{"formula": "cubic Sr2MgRuO6", "sg": "Fm-3m", "xc": "r²SCAN", "cell volume per atom [Å³ per atom]": 12.1}
{"formula": "InSb2O4Cl", "sg": "P4/mmm", "xc": "r²SCAN", "calculated lowest direct energy gap with spin–orbit effects [eV]": 2.11}
{"formula": "Ba2YTaS6", "sg": "Fm-3m", "xc": "r2SCAN+rVV10", "Ba 5p electron count per atom (filled states)": 6.0, "centre of gravity of the occupied Ba 5p states with respect to the top of the valence band [eV]": -12.96, "Y 4d electron count per atom (filled states)": 2.1, "Ta 5d electron count per atom (filled states)": 3.5, "S 3p electron count per atom (filled states)": 4.9, "centre of gravity of the occupied S 3p states with respect to the top of the valence band [eV]": -2.32}
{"formula": "monoclinic Hg2TcBr8", "sg": "C2/m", "xc": "r2SCAN+rVV10", "hole effective mass along a direction 3° from [101] [m_0]": 1.2, "hole effective mass along b [m_0]": 9.1, "m_h at 26° to the (001) plane normal [m_0]": 15}
{"formula": "tetragonal ZrAg2", "sg": "I4/mmm", "xc": "r²SCAN", "450 nm reflectance [%]": 48, "550 nm reflectance [%]": 55, "633 nm reflectance [%]": 57, "650 nm reflectance [%]": 57}
{"formula": "tetragonal La2YRh4As3", "sg": "P-4m2", "xc": "r²SCAN", "La 5d electron count per atom (filled states)": 2.1, "mean energy of the filled lanthanum 5d states measured from the Fermi level [eV]": -2.75, "La 4f electron count per atom (filled states)": 0.2, "mean energy of the filled lanthanum 4f states measured from the Fermi level [eV]": -1.93, "Y 4d electron count per atom (filled states)": 2.1, "mean energy of the filled yttrium 4d states measured from the Fermi level [eV]": -2.96}
{"formula": "Ca2LaTaO6", "sg": "C2/m", "xc": "HSE", "calculated E_g (direct) [eV]": 5.14, "calculated band-gap energy (incl. SOC) [eV]": 4.92, "calculated lowest direct energy gap with spin–orbit effects [eV]": 5.13}
{"formula": "GaS", "sg": "Pnnm", "xc": "r²SCAN", "m_e*[010] [m_0]": 0.50, "m_e* along c [m_0]": 0.83, "electron mass parallel to the a-axis [m_0]": 1.0}
{"formula": "monoclinic CaPdGeO5", "sg": "C2/c", "xc": "r²SCAN", "average Bader volume of Ca [Å3]": 11.8, "average Bader volume of Pd [Å3]": 10.9, "average Bader volume of Ge [Å3]": 7.9, "average Bader volume of O [Å3]": 13.1}
{"formula": "cubic Fr2NaAcI6", "sg": "Fm-3m", "xc": "r2SCAN+rVV10", "E_form [eV per atom]": -1.70}
{"formula": "hexagonal V3Te4", "sg": "P6_3/m", "xc": "r2SCAN+rVV10", "elastic tensor component C11 [GPa]": 64.7, "elastic tensor component C12 [GPa]": 21.5, "elastic tensor component C13 [GPa]": 25.2, "elastic tensor component C33 [GPa]": 73.1, "elastic tensor component C44 [GPa]": 39.7}
{"formula": "tetragonal Fe2PtCu", "sg": "P4/mmm", "xc": "r²SCAN", "ε′(633 nm)": -9.3, "imaginary permittivity ε″ at 633 nm": 23}